First-principles data

When MgTe in F-43m is calculated with DFT-LDA, the average electron effective mass is 0.16 m0.

We ran SevenNet-l3i5 (machine-learned potential) on SrPd$_{2}$GaP in I4mm and found that its Hill shear modulus is 28.41 GPa, its Young's modulus (Voigt–Reuss–Hill average) is 76.35 GPa, its elastic tensor component C$_{11}$ is 124.0 GPa, its elastic tensor component C$_{12}$ is 41.65 GPa, its elastic tensor component C$_{13}$ is 71.68 GPa and its elastic tensor component C$_{33}$ is 121.2 GPa.

When Ga$_{2}$Al$_{2}$AsSb$_{3}$ in Fmm2 (atomic ordering with Aem2 symmetry) is calculated with DFT-LDA (remark: doubtful: it includes the strain energy of another functional's geometry), the relative energy E$_{rel}$ (reference: Pmm2 ordering) is -2.997 meV/atom.

When YAl in Cmcm is calculated with BEEF-vdW, the computed E$_{gap}$ is 0.00 eV.

We ran r2SCAN meta-GGA on Sc$_{5}$Ge$_{3}$ in P6$_{3}$/mcm (under biaxial strain of -1.5% in the (0001) plane) and found that its elastic strain energy is 7.178 meV/atom and its mean in-plane normal stress in the tension-positive convention is -3.926 GPa.

When Nb$_{2}$Ga$_{3}$ in Cmcm is calculated with r2SCAN meta-GGA, the ΔE$_{f}$ is -0.20 eV/atom.

When PdCoNi$_{2}$Si$_{8}$ in R$\bar{3}$m (P = 6 GPa) is calculated with HSE06 hybrid DFT, the computed E$_{gap}$ is 0.00 eV.

We ran MN12-SX on ZrSi5C6 in P-4m2 and found that its computed E$_{gap}$ is 1.55 eV.

We ran r2SCAN meta-GGA on Rh$_{3}$Zn in Imm2 (under biaxial strain of +0.75% in the (100) plane) and found that its mean atomic volume is 13.8 A^3/atom.

Experiment gives YAs (NaCl structure, Fm-3m) a formation enthalpy of -77.4 kcal/mol. When B2 YAs is calculated with rMS-RPBEl, the ΔE$_{f}$ is -1.11 eV/atom.

When Y$_{2}$Co$_{4}$Si$_{3}$P in P4mm (↑↓↑↓ spin stacking of (001) planes) is calculated with DFT (PBEsol), the average DOS within approximately ±0.2 eV of the Fermi level is 0.626 states/eV per atom, the spin polarisation in the vicinity of the Fermi level is 15.68 %, the max. atomic spin moment m$_{s}$ is 0.319 μB and the relative energy (reference: run with ferromagnetic initial moments) is 0.00 meV per Co atom.

When IrRhZnAl in P4$_{2}$22 is calculated with PET-OMAD-S (machine-learned potential), the bulk modulus B$_{0}$ is 208 GPa.

We ran DFT (PBEsol) on Rh in Cmcm and found that its average DOS within approximately ±0.2 eV of the Fermi level is 1.639 states/eV per atom and its energy relative to fcc is 106.8 meV/atom.

We ran DFT (PBEsol) on Fe$_{5}$Sn in P$\bar{3}$m1 and found that its lattice parameter a is 4.085 Å, its cell length c is 5.150 Å, its theoretical density is 8.878 g/cc and its ⟨d$_{NN}$⟩ is 2.423 Å.

We ran r2SCAN-L on MgPt$_{2}$Si$_{2}$ in Cmcm (fixed MgNi$_{2}$Si$_{2}$ cell) and found that its average DOS within approximately ±0.4 eV of the Fermi level is 0.265 states/eV per atom.

We ran rVV10 on C$_{20}$H$_{8}$N$_{2}$S$_{4}$ in P2$_{1}$ (P = 1.5 GPa) and found that its computed minimum direct energy gap is 1.634 eV.

When TaTiNbMo$_{5}$ in I4mm is calculated with optPBE-vdW, the ΔE$_{f}$ is -0.13 eV/atom.

We ran MN15-L on Mg$_{4}$CdHgTe$_{6}$ in P1 and found that its average electron effective mass is 0.19 m0.

When K2In2S3Te in C2 (+2% biaxial strain in the (010) plane, other dimensions held) is calculated with HSE06 hybrid DFT, the ⟨d$_{NN}$⟩ is 2.689 Å, the minimum first-shell distance around Te is 2.819 Å and the longest Te–neighbour distance in the first coordination sphere is 2.819 Å.

We ran rVV10 on C$_{12}$H$_{14}$N$_{4}$O$_{6}$Hg in P$\bar{1}$ (fixed C$_{12}$H$_{14}$N$_{4}$O$_{6}$Zn cell) and found that its average electron effective mass is 1.91 m0.

We ran r2SCAN meta-GGA on ordered Rb$_{0.25}$K$_{0.75}$I in Cmmm and found that its hole effective mass (harmonic mean over directions) is 1.135 m0, its Hill shear modulus is 6.31 GPa, its Young's modulus (Voigt–Reuss–Hill average) is 16.13 GPa, its Poisson's ratio (Voigt–Reuss–Hill average) is 0.277 and its longitudinal sound velocity v$_{l}$ (polycrystalline) is 2.533 km s⁻¹.

When Cs$_{4}$CdZnSn$_{2}$ in C2/m is calculated with r2SCAN meta-GGA (remark: without LO-TO splitting), the ω$_{max}$(Γ) is 221 cm-1.

As measured, unstrained CuCrO2 (R-3m) has a band gap of 3.2 eV. When 2H delafossite CuCrO$_{2}$ (under biaxial strain of -1.5% in the (0001) plane) is calculated with DFT-LDA, the computed E$_{gap}$ is 0.74 eV.

We ran vdW-DF3-opt2 on Ag$_{3}$Pd$_{3}$InSb in Imm2 (under biaxial strain of +2.4% in the (010) plane) and found that its average DOS within approximately ±0.2 eV of the Fermi level is 0.385 states/eV per atom.